With r²SCAN, we obtain for a (101)-oriented surface of Fe8Co2Ga intermetallic (#12) a surface energy of 2.42 J/m2.